Calculated properties

crystal, case, method, remark, result
"Ir(111), with a quarter layer of O in fcc hollows (2×2)", "band of the bend of CH bonded to two C and Ru (mixed with the C-C stretch of CH bonded to two C and Ru; the highest in wavenumber of 6 such; 2 modes per cell) at the reacting site after the step RuCp2 → Ru(C5H5)* + C5H5*, 1.0 nm² cell", r²SCAN+rVV10, such values missed their lab check in r2SCAN+rVV10; the product may have lower forms, minimum harmonic wavenumber among the band's modes 1432 cm-1; highest harmonic frequency in the band 1436 cm-1
hydroxylated m-HfO2(-111) with 2.3 terminal and 2.3 bridging OH groups per nm², "band of the antisymmetric Si-C stretch of CH3 bonded to Si (mixed with the rock of CH3 bonded to Si; 2 modes per cell) at the reacting site after the step O-H* + SiMe3(NMe2) → O-SiMe3* + HNMe2, 1.3 nm² surface cell", r²SCAN+rVV10, such values missed their lab check in r2SCAN+rVV10; the product may have lower forms, minimum harmonic wavenumber among the band's modes 683 cm-1; highest harmonic frequency in the band 687 cm-1
hydroxylated (101) face of α-cristobalite SiO2 with 4.9 OH nm⁻² present as single silanols, "band of the rock of CH3 bonded to Al (mixed with the motion of the slab's own bonds; the higher in wavenumber of 2 such; 2 modes per cell) at the reacting site after the step Hf-O-H* + AlMe3 → Hf-O-AlMe2* + CH4 (earlier: HfCl4 binds at O-H and loses Cl as HCl, then H2O replaces the grafted group's Cl with OH, releasing HCl (three times)), 1.6 nm² surface cell", r²SCAN+rVV10, "such values missed their lab check in r2SCAN+rVV10; the product may have lower forms; less sure, as it couples to atoms that were held", minimum harmonic wavenumber among the band's modes 708 cm-1; highest harmonic frequency in the band 741 cm-1; harmonic vibrational frequency for an electric field normal to the surface 740 cm-1; harmonic wavenumber for an electric field parallel to the surface 711 cm-1
Ru(0001) (clean), "band of the skeletal bend at C bonded to O and W (mixed with the skeletal bend at W bonded to five C and four Ru; the higher in wavenumber of 2 such; 5 modes per cell) at the reacting site before the step W(CO)5* → W(CO)4* + CO* (earlier: W(CO)6 dissociates at its bond to CO), 1.0 nm² surface cell", r²SCAN+rVV10, such values missed their lab check in r2SCAN+rVV10, minimum harmonic wavenumber among the band's modes 445 cm-1; highest harmonic frequency in the band 515 cm-1
β-Si3N4(10-10) with 4.5 NH2/nm² and 4.5 NH/nm², "band of the bend of NH bonded to two Si (mixed with the rock of CH3 bonded to N; 2 modes per cell) at the reacting site after the step N-H* + Hf(NMe2)4 → N-Hf(NMe2)3* + HNMe2, 1.3 nm² surface cell", r²SCAN+rVV10, such values missed their lab check in r2SCAN+rVV10; the product may have lower forms, minimum harmonic wavenumber among the band's modes 1142 cm-1; highest harmonic frequency in the band 1159 cm-1
H–Si(100)(2×1) with one Si–H bond per dimer atom, "band of the O-C stretch of CH3 bonded to O (mixed with the C-C stretch of CH2 bonded to C and Si; 3 modes per cell) at the reacting site after the step Si-H* + Si(nPr)(OMe)3 → Si-Si(nPr)(OMe)2* + MeOH, 1.2 nm² surface cell", r²SCAN+rVV10, the product may have lower forms, minimum harmonic wavenumber among the band's modes 1077 cm-1; highest harmonic frequency in the band 1104 cm-1; harmonic vibrational frequency for an electric field normal to the surface 1078 cm-1; harmonic wavenumber for an electric field parallel to the surface 1087 cm-1